Calculated properties

## solution-phase reaction C₆H₆O₃ + [SiO₂(OH)₂]²⁻ → H₂O + [SiO₂(C₆H₅O₃)(OH)]²⁻ (solvent: water), ligand, in any protonation state: maltolate
ωB97M-V/C-PCM//B3LYP-D4 with no outer waters results
remark: not checked against measurements, and ωB97M-V/SMD's mean absolute error on binding constants is 9.3 log units
decimal logarithm of the equilibrium constant K at 25 °C: -2.3

## amorphous In-Ga-Zn oxide (In:Ga:Zn = 3:2:1), In atom (bonded to 5 O; 3.96 Å from the defect) at an O vacancy holding one H (charge -1; as H on metal; the missing O was bonded to 1 In, 1 Ga and 1 Zn; nearest metals Zn at 1.9 Å, Ga at 1.9 Å, In at 2.2 Å, Ga at 3.2 Å and In at 3.7 Å)
HSE06 on r²SCAN geometries results
remark: such values missed their lab check, which had only other elements; a learned potential made the glass; metals trap two of the electrons, and in HSE06 such forms are almost never as stable as charge +1
C_Q (e²qQ/h) of ¹¹⁵In: -305 MHz

## gas-phase oxidative addition Ru(CH3)Cp(CO) + CH3CH2I → Ru(C2H5)(CH3)CpI(CO)
ωB97M-V//ωB97X-D3(BJ) results
remark: this method missed its lab check on activation energies; backside and radical paths weren't searched
enthalpic barrier at 298 K from infinitely separated reactants along the singlet reaction path: 44.9 kJ mol⁻¹

## amorphous mixed oxide of indium, gallium and zinc in the atomic proportions 3:1:2, In atom (with a share of the trapped electrons; neighbours O at 2.28, 2.30, 2.30 and 2.45 Å; nearest metal Zn at 3.21 Å; 1.8 Å from the defect) at an O vacancy with one H 2.1 Å away (charge -1; as H on metal; the missing O was bonded to 3 In; the metals nearest to the vacant site are In at 1.8 Å, In at 2.1 Å, In at 2.5 Å, In at 3.7 Å and In at 3.7 Å)
LAK on r²SCAN geometries results
remark: such values missed their lab check, which had only other elements; a learned potential made the glass; the structure isn't a minimum in HSE06; it may ionize in a larger cell; metals trap two of the electrons, and in HSE06 such forms are almost never as stable as charge +1
C_Q (e²qQ/h) of ¹¹⁵In: -215 MHz
quadrupole asymmetry parameter η: 0.74

## Bi diffusion along the Σ5 (310)[001] symmetric tilt grain boundary in fcc Rh
RPBE results
remark: the same calculation in r2SCAN missed its lab check; may depend on the cell's width
barrier to bismuth migration by an interstitial or interstitialcy mechanism along [001]: 1.25 eV
barrier to bismuth migration by an interstitial or interstitialcy mechanism along [13̄0]: 1.30 eV

## thermal-mode ALD Mo on Mo(111) (precursor: Mo(CO)₆, co-reactant: O₂), doses: 10 Pa for 2 s then 100 Pa for 10 s, with 5 s purges
a mean-field microkinetic model on optB88-vdW//rev-vdW-DF2 (worse than guessing on published processes) results
remark: this model missed its lab check; the model has no sink for the precursor's carbon, so any that stays limits growth; saturation is unsure, as dense layers rebuild the surface; self-limited growth, with solid MoO2 favoured
net growth per cycle (GPC) of Mo at 100 °C: 3.1 atoms/nm²

## Ga/Gd co-doped rocksalt AlN with 8.33% Ga and 8.33% Gd on the cation sites, stress-free, one quasi-random Al40Ga4Gd4N48 cell
r²SCAN+rVV10 results
volume/cation: 18.03 Å^3

## zinc-blende BN, Be-H pair (Be_B–Hᵢ), charge -1, spin 1/2, about C3v symmetry, nucleus: N with 4 B at 1.55 to 1.57 Å, 3.19 Å from the atom with the most spin, mean of 3 alike
DD-PBE0 on HSE06 geometries results
remark: this charge is never the stable one
isotropic part of the nitrogen-14 hyperfine tensor: 7.04 MHz
nitrogen-14 anisotropic hyperfine parameter (A∥ − a)/2: 0.48 MHz
quadrupolar coupling constant CQ for nitrogen-14: -0.29 MHz
spin density integrated over the atom's Voronoi cell: 0.008 electrons